amorphous InGaZnO₄ with a low mass density of 5.53 g cm⁻³, Zn atom (bonded to 4 O at 1.89 to 2.40 Å), quenched sample no. 8, free of defects by HSE06 on r2SCAN geometries (remark: such values missed their lab check; a learned potential made the glass) -> ⁶⁷Zn quadrupole coupling constant (C_Q) 41.8 MHz